Calculated properties

BaSrTiS4 (P21/m) by r2SCAN+rVV10 → gap slope with pressure -27.1 meV/GPa, calculated gap slope with log volume 0.96 eV, calculated least direct gap slope with log volume 0.96 eV, hydrostatic bulk modulus 35.4 GPa
Tl3Cr2VSe6 (C2/m) by r²SCAN → sizes of spin moments (with spin-orbit coupling, Cr) 3.01 μB, sizes of spin moments (with spin-orbit coupling, V) 2.07 μB, net spin moment (with spin-orbit coupling) 8.15 μB per formula unit
CaNpZrO6 (P-31c) by r²SCAN → hole mass (along c) 49 m_e
SrPuRuO6 (P-31c) by r2SCAN+U → electrons per atom (filled shells, O 2p) 4.8, band centre from the valence band top (filled shells, O 2p) -2.78 eV